When TlHgInBr6 (P312) is calculated with SOGGA11 (remark: doubtful: it relaxed to a cell whose proportions differ from the given one's by over 8%), the volume per atom is 46.6 Å³ per atom. When TiPtNiZn (I$\bar{4}$m2) is calculated with SevenNet-0 (machine-learned potential) (remark: doubtful: it relaxed to a cell whose proportions differ from the given one's by over 8%), the volume per atom is 14.0 Å³ per atom. When Sr4Bi2O (I4mm) is calculated with r2SCAN meta-GGA, the volume per atom is 31.8 Å³ per atom. We ran PET-OMat-S (machine-learned potential) on Ni$_3$Cu$_2$ (R$\bar{3}$m) and found that its volume per atom is 11.1 Å³ per atom.